DFT results

Within transition-state theory on rev-vdW-DF2//r2SCAN+rVV10, the reaction [C6H13S]* + Hf(NMe2)4 → NMe2* + [C6H13S]Hf(NMe2)3 (Hf(NMe2)4 = tetrakis(dimethylamido)hafnium) at a full inhibitor layer of hexanethiol (bound by HexSH + OH* → C6H13S* + H2O; 4.2 per nm²), less one molecule per cell, on amorphous HfO2 with 6.7×10¹⁴ OH/cm² (lateral cell area 1.19 nm², under 10 Pa of gas) (remark: not checked against measurements; from a constrained structure, not a true saddle; in the adsorbed product the ligand only bridges to the surface; one patch of a glass that a learned potential made; the constraint may raise the top; the separated products may be too high; with estimated vibrations) is found to have a log10 of the net rate per site in s⁻¹, ignoring competing reactions (150 °C) of -15.7, a log10 of the net rate per site in s⁻¹, ignoring competing reactions (250 °C) of -13.8 and a log10 of the net rate per site in s⁻¹, ignoring competing reactions (350 °C) of -12.5.

phenol adsorbed on hydroxylated monoclinic ZrO2(-111), with 4.5 bridging OH per nm² (non-dissociative adsorption, θ = 0.75 nm⁻²) was studied in r2SCAN+rVV10 (remark: not checked against measurements; at best metastable, as a reacted form is lower in r2SCAN+rVV10; a bond of the surface opens), where its adsorption energy (negative if bound) equals -1.58 eV.

Within scalar-relativistic r2SCAN, the Al–Ca pair (neutral atoms, isolated) (in the lowest electronic state located) is found to have an energy of the next electron configuration found above the lowest (0.8 Å apart) of 0.04 eV, an energy of the next electron configuration found above the lowest (0.9 Å apart) of 0.55 eV, an energy of the next electron configuration found above the lowest (1 Å apart) of 0.85 eV, an energy of the next electron configuration found above the lowest (1.1 Å apart) of 0.11 eV, an energy of the next electron configuration found above the lowest (1.2 Å apart) of 0.36 eV and an energy of the next electron configuration found above the lowest (1.3 Å apart) of 0.47 eV.

gaseous AlMe(NH3)⁺ (doublet, cation of: ammine(methyl)aluminium) was studied in ωB97X-D3(BJ), where its Al-C distance equals 1.939 Å, its Al-N distance equals 2.042 Å and its C-Al-N angle equals 107 degrees.

A Ga atom (bonded to 4 O; 3.80 Å from the defect) at an O vacancy holding one H (charge -1; as H on metal; the missing O was bonded to 4 Ga; nearest metals Ga at 1.9 Å, Ga at 2.1 Å, Ga at 2.2 Å, Ga at 2.3 Å and Ga at 3.2 Å) in amorphous Ga2O3 was studied in r²SCAN (remark: such values missed their lab check; a learned potential made the glass; metals trap two of the electrons, and in HSE06 such forms are almost never as stable as charge +1), where its quadrupole coupling C_Q of ⁷¹Ga equals -18.1 MHz and its field-gradient asymmetry η equals 0.32.

NiAs-type AuSn was studied in r2SCAN+SOC + Boltzmann transport (remark: the same calculation in r2SCAN missed its lab check), where its phonon-limited resistivity at 295 K (along a) equals 11.6 μΩ cm, its phonon-limited resistivity at 295 K (along c) equals 16.2 μΩ cm and its phonon-limited resistivity at 295 K (averaged over directions) equals 12.8 μΩ cm.

The reaction O-H* + Si(nPr)(OMe)3 → O-Si(nPr)(OMe)2* + MeOH (Si(nPr)(OMe)3 = trimethoxy(propyl)silane) on amorphous TiO2 with 4.1 OH per nm² (1.46 nm² cell, gas at 10 Pa) was studied in transition-state theory on optB88-vdW//r2SCAN+rVV10 (remark: r2SCAN+rVV10 missed its lab check on sticking probabilities; one patch of a glass that a learned potential made; the saddle covers only part of the step; the saddle may be that of another motion; with estimated vibrations), where its Arrhenius activation energy of the reaction from the adsorbed state (250 °C) equals 0.59 eV, its log10 of the rate constant of the reaction from the adsorbed state in s⁻¹ (250 °C) equals 5.0, its log10 of the reverse rate constant in s⁻¹ (250 °C) equals 12.4 and its log10 of the reaction probability per collision (250 °C) equals -2.1.

Within r2SCAN+rVV10 with HSE06 band edges, the B_S defect in 2H-tungsten(IV) sulfide (growth conditions chosen to minimise the dopant's formation energy, chemical potentials of -0.2 eV (B) and -1.02 eV (S) referenced to the elements) (remark: not checked against measurements) is found to have a formation energy with Fermi level at valence band top (charge -1) of 3.66 eV and a formation energy with Fermi level in mid gap of 2.87 eV.

Within a mean-field microkinetic model on optB88-vdW//rev-vdW-DF2 (worse than guessing on published processes), thermal ALD Ir on Ir(111) (precursor: IrCp(CO)2, reactant: H2O2) (doses: 10 Pa for 2 s then 100 Pa for 10 s, with 5 s purges) (remark: this model missed its lab check; the precursor already loosens a ligand as it lands; the model has no sink for the precursor's carbon, so any that stays limits growth) is found to have a lowest temperature of the ALD window (scanned from 50 to 400 °C) of 300 °C.

Within RPBE//rev-vdW-DF2, SiHBr3 adsorbed on the Si-terminated (112) surface of tetragonal WSi2 (remark: the same calculation in rev-vdW-DF2 missed its lab check) is found to have an adsorption energy (negative if bound) of 0.25 eV and a formation energy (against HBr(g), SiH4(g) and H2(g)) of -1.80 eV.

Within RPBE, a single Cu adatom on Zn-substituted Co(0001) (Zn in 1/4 of the top layer) (remark: the added element's arrangement is assumed) is found to have a distance to the nearest Co atom (at its lowest site) of 2.44 Å, a height above the clean surface's outermost atom (at its lowest site) of 1.55 Å, a Bader charge (at its lowest site) of -0.01 e and a magnitude of its Hirshfeld spin moment (at its lowest site) of 0.10 μB.

Dy-substituted GaN in the layered hexagonal phase, kept flat, with Dy at 25% cation-site occupancy (zero external stress, random alloy modelled by one Ga36Dy12N48 SQS) was studied in r2SCAN+rVV10, where its volume per cation site equals 25.05 Å³ and its c/a ratio equals 1.376.

Within rev-vdW-DF2//r2SCAN+rVV10, the reaction [C2H3O2]* + AlMe3 → Me* + [C2H3O2]AlMe2* (AlMe3 = trimethylaluminium) at a full inhibitor layer of acetic acid (bound by AcOH + OH* → C2H3O2* + H2O; 5.4 per nm²), less one molecule per cell, on amorphous Al2O3 with 7.2×10¹⁴ OH/cm² (in-plane cell area 1.11 nm²) (remark: not checked against measurements; one patch of a glass that a learned potential made; the reference layer relaxed to a lower form; the slab has a lower form) is found to have a transition-state energy (relative to the separated reactants) of 0.55 eV and an activation barrier (from the adsorbed state) of 1.80 eV.

Within r²SCAN, interstitial oxygen at the commensurate Ru(0001)/Al3Sc(111) interface (solute in its most stable interstice, coverage 1 atom per 0.87 nm², 3 surface cells matched to 13, twisted by 16.1°, Ru lattice strained 2.7% and 2.7%) (remark: not checked against measurements; an idealized interface, with no sites tried inside the Ru) is found to have a segregation energy from an interstitial site in bulk Al3Sc (negative if bound) of -0.55 eV.

AlH2Br* on W(110) was studied in rev-vdW-DF2 (remark: some starts fell apart, so it may be short-lived), where its shortest bond from adsorbate Al to surface W equals 2.65 Å, its shortest bond from adsorbate H to surface W equals 1.82 Å, its Al-Br bond length within the adsorbate equals 2.26 Å and its Al-H bond length within the adsorbate equals 1.83 Å.

CH3CCH on (110)-oriented tetragonal MoSi2 with a mixed Mo/Si terminating layer was studied in rev-vdW-DF2, where its zero-point energy change on adsorption equals 0.08 eV, its net Bader charge on the adsorbate equals -1.62 e, its work function change on adsorption (one adsorbate per 1.25 nm²) equals -0.21 eV and its highest harmonic wavenumber of the adsorbate equals 2998 cm-1.

an extra Ir atom in amorphous HfSiO4 (charge +1, Fermi level at mid-gap, mean over cells' lowest sites) was studied in DD-PBE0 on r2SCAN geometries (remark: not checked against measurements; a learned potential made the glass), where its solution energy (against a free Ir atom) equals -3.23 eV.

the reaction AlCl2* → AlCl* + Cl* on Rh(211) was studied in rev-vdW-DF2 (remark: this method puts whole depositions too far uphill), where its reaction energy (each species adsorbed separately) equals -0.39 eV.

Within ωB97M(2)//PBE0-D3(BJ), the gas-phase reaction SiMe3(NEtMe) → SiMe3 + NEtMe (remark: not checked against measurements) is found to have a bond dissociation enthalpy at 298 K of 401.2 kJ/mol.

Within r²SCAN, oxygen vacancy near the interface of (1-100)-oriented GaN with SiO2 (0.7 Å into the amorphous SiO2 from interface 2, at a site bonded to 1 Ga + 1 Si, Fermi level at the VBM of GaN, against O2 molecules) (remark: one site in one model; not converged with the cell's size; not checked against measurements) is found to have a formation energy (charge +2) of 2.53 eV and a formation energy (charge +1) of 3.77 eV.

Within r²SCAN, Ru_Al at the Σ5 (210)[001] STGB in L1₂ Al3Sc (one solute per 1.12 nm² of boundary area) (remark: not checked against measurements) is found to have a Rice-Wang change in the work of separation per solute atom (negative if embrittling) (solute at its most stable site on either fracture surface) of 0.85 eV, a change in the work of separation per area (solute at its most stable site on either fracture surface) of 0.12 J/m² and a free-surface segregation energy from a substitutional site in bulk Al3Sc (negative if bound) (solute at its most stable site on either fracture surface) of -0.12 eV.

Within PBE0-D3(BJ), the gas-phase reaction Co(iPr-dad)2 → Co(iPr-dad) + iPr-dad (iPr-dad: 1,4-diisopropyl-1,4-diazabutadiene) (remark: not checked against measurements; a ground state's spin is unsure) is found to have a reaction enthalpy at 298 K of 324.0 kJ/mol and a reaction entropy at 298 K and 1 bar of 236 J/(mol K).

Within B3LYP-D4/C-PCM, the third transition state for Ge–O bond cleavage in GeCl3-OGeH3 (GeO2 cluster model) by HF in water (3 further explicit waters, etchant at 1 mol/L, associative path; at this point: Ge-O breaks and H transfer) is found to have a Ge-O distance (bond to the leaving group) of 3.092 Å and a magnitude of the imaginary frequency of 34 cm-1.

An O atom (neighbours Ga at 1.84 Å (which has 3 O), Zn at 1.94 Å (4 O), Zn at 1.95 Å (4 O), Zn at 2.36 Å (5 O); 3.33 Å from the defect) at an O vacancy (charge 0; the missing O was bonded to 2 Ga and 3 Zn; nearest metals Zn at 1.7 Å, Ga at 1.7 Å, Ga at 2.3 Å, Zn at 2.4 Å and Zn at 2.5 Å) in low-density a-InGaZnO4 (ρ = 5.53 g/cm³) was studied in LAK on r2SCAN geometries (remark: such values missed their lab check; a learned potential made the glass), where its quadrupole coupling C_Q of ¹⁷O equals 3.13 MHz and its field-gradient asymmetry η equals 0.69.

Within r²SCAN, N on C's site next to N on C's site in C [Fd-3m] (in its lowest form at each charge) is found to have a lowest principal value of the elastic dipole (positive if it expands the crystal) (charge +1, Fermi level at the valence band top) of -5.4 eV, a middle principal value of the elastic dipole (positive if it expands the crystal) (charge +1, Fermi level at the valence band top) of -5.4 eV and a highest principal value of the elastic dipole (positive if it expands the crystal) (charge +1, Fermi level at the valence band top) of 19.5 eV.

W in place of one Si atom 0.4 Å below the Si-terminated NbSi2(10-12) surface was studied in RPBE on rescaled rev-vdW-DF2 geometries (remark: the same calculation in rev-vdW-DF2 missed its lab check on pure metals), where its substitution energy (W taken from solid W, Si returned to solid Si) equals 2.71 eV and its segregation energy (from the like site 4.1 Å deep, negative if this site is favored) equals 0.35 eV.

gaseous Ni(tmeda)Cl2 (10 Pa in 100 Pa of N2, tmeda: tetramethylethylenediamine) was studied in unimolecular rate theory on r2SCAN-D4//PBE0-D3(BJ) (remark: the same calculation in ωB97M-V missed its lab check on main-group rates), where its log10 of an upper bound on the total one-step unimolecular decomposition rate in s⁻¹ (100 °C) equals -12.2, its log10 of an upper bound on the total one-step unimolecular decomposition rate in s⁻¹ (200 °C) equals -5.7, its log10 of an upper bound on the total one-step unimolecular decomposition rate in s⁻¹ (300 °C) equals -1.4, its log10 of an upper bound on the total one-step unimolecular decomposition rate in s⁻¹ (400 °C) equals 1.5 and its temperature at which an upper bound on the total one-step unimolecular decomposition rate reaches 0.01 s⁻¹ equals 285 °C.

CH2NH2 adsorbed on Mo(110) was studied in rev-vdW-DF2, where its net Bader charge on the adsorbate equals -0.40 e, its work function change on adsorption (one adsorbate per 1.12 nm²) equals -0.72 eV and its highest harmonic wavenumber of the adsorbate equals 3411 cm-1.

An O vacancy (charge +1) in a-GaZnO (Ga:Zn = 1:5) was studied in HSE06 on r2SCAN geometries (remark: not checked against measurements; a learned potential made the glass; such forms are almost never the stable ones; some sites may ionize in a larger cell; some sites aren't minima in HSE06), where its standard deviation of the whole ESR pattern from In, Ga and H hyperfine splittings (mean over 30 sites) equals 30.7 mT, its standard deviation of the whole ESR pattern from In, Ga and H hyperfine splittings (lowest of 30 sites) equals 0.2 mT, its standard deviation of the whole ESR pattern from In, Ga and H hyperfine splittings (highest of 30 sites) equals 84.4 mT and its scatter (1σ) of the standard deviation of the whole ESR pattern from In, Ga and H hyperfine splittings (over 30 sites) equals 30.9 mT.

Within ωB97M(2)//PBE0-D3(BJ), the gas-phase reaction Co(Me-amd)3 + H2O → Co(OH)(Me-amd)2 + HMe-amd (Me-amd: N,N'-dimethylacetamidinato) (remark: not checked against measurements; far from the other functionals) is found to have a reaction enthalpy at 298 K of 118.3 kJ/mol.

the reaction H2* → 2 H* on Si/Ti-terminated Ti5Si3(0001) was studied in rev-vdW-DF2 (remark: not checked against measurements; the program warned about an electronic state), where its reaction energy (each species adsorbed separately) equals -2.30 eV.

Within PBEsol ΔSCF on r2SCAN+rVV10 geometries, a surface Si atom (bonded to 3 Si, and to Al of the adsorbate; level with the adsorbate-free surface's top heavy atom) beside the adsorbed product of the step Si-H* + AlMe2(OiPr) → Si-AlMe(OiPr)* + CH4 on hydrogen-passivated Si(100)-2×1 surface with a single H on every dimer atom (0.85 nm⁻² coverage) (remark: its lab check passed, but had no case like this; the product may have lower forms) is found to have a core-level Si 2p3/2 binding energy (from the vacuum level of the adsorbate-free surface, calibrated to one measured line) of 103.85 eV and a core-level Si 2p3/2 binding-energy shift (relative to the substrate's own line) of -0.14 eV.